{"formula": "V3Tc2F15", "sg": "P1", "xc": "r2SCAN+U", "largest atomic moment [μB]": 2.10, "magnetisation [T]": 0.09, "lead of parallel spins over the best other order [meV per magnetic atom]": -74.7}
{"formula": "TiMn4BeGa2", "sg": "R-3m, #166", "xc": "r²SCAN", "formation energy [eV per atom]": -0.22}